First-principles data

With r²SCAN+U+rVV10, we obtain for MnBaKBr5 (space group #15) a mean Bader basin volume (K) of 23.7 Å³, a mean Bader basin volume (Ba) of 28.6 Å³, a mean Bader basin volume (Mn) of 15.3 Å³ and a mean Bader basin volume (Br) of 45.9 Å³.
Calculations on MnZn2CuSe4 (space group #121) with r²SCAN yield a mean Bader basin volume (Cu) of 14.9 Å³, a mean Bader basin volume (Zn) of 14.6 Å³, a mean Bader basin volume (Mn) of 14.7 Å³ and a mean Bader basin volume (Se) of 30.3 Å³.
Calculations on Ga2Pd2Ba (space group #14) with r²SCAN yield a mean Bader basin volume (Ba) of 28.1 Å³, a mean Bader basin volume (Pd) of 23.7 Å³ and a mean Bader basin volume (Ga) of 19.6 Å³.
With r²SCAN+U, we obtain for GaMn2YSr2O7 (space group #46) a mean Bader basin volume (Sr) of 17.0 Å³, a mean Bader basin volume (Y) of 12.8 Å³, a mean Bader basin volume (Mn) of 10.7 Å³, a mean Bader basin volume (Ga) of 9.5 Å³ and a mean Bader basin volume (O) of 14.9 Å³.
With r²SCAN, we obtain for Sc2CAs (space group #194) a mean Bader basin volume (Sc) of 10.2 Å³, a mean Bader basin volume (C) of 17.9 Å³ and a mean Bader basin volume (As) of 26.9 Å³.
With r²SCAN, we obtain for AlCa3Li2 (space group #164) a mean Bader basin volume (Li) of 4.8 Å³, a mean Bader basin volume (Ca) of 19.8 Å³ and a mean Bader basin volume (Al) of 74.0 Å³.
With r²SCAN, we obtain for NaVCl2F4 (space group C2/m) a mean Bader basin volume (Na) of 8.7 Å³, a mean Bader basin volume (V) of 6.4 Å³, a mean Bader basin volume (Cl) of 33.8 Å³ and a mean Bader basin volume (F) of 16.3 Å³.
Calculations on GaCoCuF6 (space group #163) with r²SCAN+U yield a mean Bader basin volume (Cu) of 12.8 Å³, a mean Bader basin volume (Co) of 9.4 Å³, a mean Bader basin volume (Ga) of 6.6 Å³ and a mean Bader basin volume (F) of 13.2 Å³.
With r²SCAN+U, we obtain for LiMn2(PO4)2·2H2O (space group #1) a mean Bader basin volume (Li) of 3.2 Å³, a mean Bader basin volume (Mn) of 9.2 Å³, a mean Bader basin volume (H) of 1.6 Å³, a mean Bader basin volume (P) of 2.8 Å³ and a mean Bader basin volume (O) of 15.5 Å³.
With r²SCAN, we obtain for AuPt2Sr2 (space group #71) a mean Bader basin volume (Sr) of 18.6 Å³, a mean Bader basin volume (Pt) of 27.2 Å³ and a mean Bader basin volume (Au) of 27.4 Å³.
Calculations on Bi3Pd5Ba (space group #63) with r²SCAN yield a mean Bader basin volume (Ba) of 29.5 Å³, a mean Bader basin volume (Pd) of 20.9 Å³ and a mean Bader basin volume (Bi) of 25.6 Å³.
With r²SCAN, we obtain for AgPoF6 (space group Fm-3m) a mean Bader basin volume (Ag) of 16.2 Å³, a mean Bader basin volume (Po) of 14.3 Å³ and a mean Bader basin volume (F) of 17.1 Å³.
Calculations on Pt5Al2Ge (space group Pbam) with r²SCAN yield a mean Bader basin volume (Pt) of 19.4 Å³, a mean Bader basin volume (Al) of 5.2 Å³ and a mean Bader basin volume (Ge) of 11.2 Å³.
Calculations on Cs2H3AsSeO8 (space group #2) with r²SCAN yield a mean Bader basin volume (Cs) of 37.2 Å³, a mean Bader basin volume (H) of 1.4 Å³, a mean Bader basin volume (As) of 8.5 Å³, a mean Bader basin volume (Se) of 8.9 Å³ and a mean Bader basin volume (O) of 19.1 Å³.
With r²SCAN, we obtain for Sn3Pd12Mn (space group #123) a mean Bader basin volume (Mn) of 11.1 Å³, a mean Bader basin volume (Pd) of 16.2 Å³ and a mean Bader basin volume (Sn) of 15.4 Å³.
Calculations on GaSc4CSb (space group #63) with r²SCAN yield a mean Bader basin volume (Sc) of 12.0 Å³, a mean Bader basin volume (Ga) of 36.9 Å³, a mean Bader basin volume (C) of 16.3 Å³ and a mean Bader basin volume (Sb) of 40.3 Å³.
Calculations on TiCu2Se3 (space group #11) with r²SCAN+rVV10 yield a mean Bader basin volume (Cu) of 12.9 Å³, a mean Bader basin volume (Ti) of 9.9 Å³ and a mean Bader basin volume (Se) of 28.5 Å³.
Calculations on RuCd2Ag3O6 (space group #12) with r²SCAN yield a mean Bader basin volume (Ag) of 21.2 Å³, a mean Bader basin volume (Cd) of 14.3 Å³, a mean Bader basin volume (Ru) of 9.8 Å³ and a mean Bader basin volume (O) of 12.2 Å³.
With r²SCAN+rVV10, we obtain for SrPb3I8 (space group R-3m) a mean Bader basin volume (Sr) of 20.3 Å³, a mean Bader basin volume (Pb) of 26.8 Å³ and a mean Bader basin volume (I) of 51.6 Å³.
With r²SCAN, we obtain for Ir6WZr (space group #187) a mean Bader basin volume (Zr) of 10.8 Å³, a mean Bader basin volume (W) of 12.4 Å³ and a mean Bader basin volume (Ir) of 16.1 Å³.
Calculations on Ga8Au2Pt3 (space group #65) with r²SCAN yield a mean Bader basin volume (Pt) of 21.2 Å³, a mean Bader basin volume (Au) of 23.6 Å³ and a mean Bader basin volume (Ga) of 14.4 Å³.
Calculations on Sn2Nb3ZrC2 (space group #156) with r²SCAN yield a mean Bader basin volume (Zr) of 13.9 Å³, a mean Bader basin volume (Nb) of 14.0 Å³, a mean Bader basin volume (Sn) of 25.1 Å³ and a mean Bader basin volume (C) of 12.3 Å³.
With r²SCAN, we obtain for Fe2Er2Si2C (space group #12) a mean Bader basin volume (Er) of 14.9 Å³, a mean Bader basin volume (Fe) of 13.2 Å³, a mean Bader basin volume (Si) of 18.7 Å³ and a mean Bader basin volume (C) of 12.7 Å³.
Calculations on VSn2Br6 (space group #14) with r²SCAN+U+rVV10 yield a mean Bader basin volume (Sn) of 24.8 Å³, a mean Bader basin volume (V) of 12.1 Å³ and a mean Bader basin volume (Br) of 34.6 Å³.